Calculated properties

We ran r²SCAN on the (221) facet of Ir3Y5 [P4/ncc] and found that its E_vac − E_F is 3.06 eV.
When lanthanum oxytelluride [I4/mmm] is calculated with r²SCAN+rVV10, the elongation of the Wulff shape is 1, the particle flatness (Wulff model) is 1.32, the Wulff-shape surface energy Σγ_hkl A_hkl/ΣA_hkl is 0.898 J/m², the 5 nm particle formation energy is -3.177 eV atom⁻¹ and the ECS sphericity is 0.91.
We ran HSE06 on RhCr12Ba17S36 [P1] and found that its calculated band-gap energy is 1.36 eV.
We ran Boltzmann equation in PET-MAD, on a structure that the potential relaxed and DFT didn't on Sn2InNa [P2_12_12_1] (temperature: 300) and found that its MLIP-BTE ⟨κ_lat⟩ at 300 K is 0.74 W m⁻¹ K⁻¹, its lattice thermal conductivity along the most conductive direction at 300 K from the Boltzmann transport equation with a machine-learned potential is 0.89 W m⁻¹ K⁻¹, its lowest principal lattice thermal conductivity (LTC) at 300 K from a phonon BTE calculation with a machine learning potential (MLP) is 0.64 W m⁻¹ K⁻¹, its ratio of maximum to minimum directional lattice thermal conductivity at 300 K from the Boltzmann transport equation with a machine learning interatomic potential is 1.39, its mean phonon thermal conductivity κ_ph at 300 K for isotopically pure material (Boltzmann transport, machine-learned force field) is 0.74 W m⁻¹ K⁻¹ and its avg. phonon linewidth/frequency (300 K, BTE, ML potential) is 4.47 %.
When monoclinic ScSr2SbO6 is calculated with G0W0 with the Bethe-Salpeter equation (from r²SCAN), the calculated optical band gap (G0W0-BSE) is 6.13 eV, the energy of the lowest-lying direct excitonic state at the G₀W₀+BSE level is 6.14 eV and the calculated binding energy of the exciton associated with the optical gap is 0.54 eV.
When In4Mg6Sr [P-6m2] is calculated with PBEsol, the ΔE_f is -0.19 eV atom⁻¹.
When Ca5Ge3O11 [P-1] is calculated with r²SCAN, the elongation of the Wulff shape is 1.066, the particle flatness (Wulff model) is 1.22, the Wulff area fraction of the main facet family is 20 %, the Wulff-shape surface energy Σγ_hkl A_hkl/ΣA_hkl is 0.87 J/m², the 5 nm particle formation energy is -2.622 eV atom⁻¹ and the ECS sphericity is 0.89.
When the (111) facet of PtNd2O4 [Cmce] is calculated with r²SCAN, the E_surf is 1.31 J/m².
When ScS2H [Cmc2_1] is calculated with vdW-DF3-opt2, the ΔE_f is -1.30 eV atom⁻¹.
We ran r²SCAN on Ce2Ni3Ru3B4 [P2/m] and found that its G-modulus is 120 GPa and its elastic modulus is 302 GPa.
When Ti3Y2O8Cl2 [Pbcn] is calculated with HSE06, the calculated band-gap energy is 4.49 eV.
When the (010) facet of Cu3Y2 [Cmcm] is calculated with r²SCAN, the H2O adsorption energy using the regularized-restored SCAN (r²SCAN) functional is -0.90 eV, the NH3 adsorption energy using the regularized-restored SCAN (r²SCAN) functional is -0.95 eV and the H2O adsorption energy minus NH3 adsorption energy with the r2SCAN meta-GGA functional is 0.043 eV.
We ran r²SCAN on MgCdO2 [R-3m] and found that its bulk elastic modulus is 154 GPa.
When CdSiAsP [I212121] is calculated with HSE06, the total magnetic moment per atom is 0.00 μ_B/atom.
We ran r²SCAN on Ag2GeTeS2 [Imm2] and found that its ΔE_f is -0.23 eV atom⁻¹.
When Ge2Te3 [P-31c] is calculated with r²SCAN+rVV10, the volumetric mass density is 5.22 g/cm^3, the energy relative to competing phases is 28 meV atom⁻¹ and the crystal binding energy relative to isolated atoms is 3.15 eV atom⁻¹.